First-principles data

Within TASK, the H interstitial near the amorphous HfO2/monolayer MoS2 interface (5.4 Å from interface 2 in a-HfO2, bonded to 1 O for q = +1 and to 3 Hf for q = -1) (remark: one site in one model; one charge is only metastable; the same calculation in HSE06 missed its lab check) is found to have a transition level above valence band of monolayer MoS2 (+1/-1) of 2.80 eV.
Within r²SCAN+rVV10, near-interface V_S, amorphous SiO2 on 1L MoS2 (d = 1.5 Å from interface 1 into ML MoS2) (remark: one site in one model; includes a wider rearrangement of the stack; a broken-symmetry spin state; the same calculation in HSE06 missed its lab check) is found to have a transition level above valence band of monolayer MoS2 (0/-1) of 1.33 eV.
Within HISS, a V_S defect in the vicinity of the interface between hBN and the MoS2 monolayer (1.5 Å deep in single-layer MoS2 (interface 2), Mo-coordinated site, CN = 3) (remark: one site in one model; one charge is only metastable; not converged with the cell's size; a broken-symmetry spin state; the same calculation in HSE06 missed its lab check) is found to have a transition level above valence band of monolayer MoS2 (-1/-2) of 2.16 eV.
an O dangling bond (backed by two Al) near the interface of amorphous Al2O3 on monolayer MoS2 (1.2 Å into the amorphous Al2O3 from interface 1) was studied in TASK (remark: one site in one model; a metastable level in HSE06; the same calculation in HSE06 missed its lab check), where its transition level above valence band of monolayer MoS2 (0/-1) equals 0.07 eV.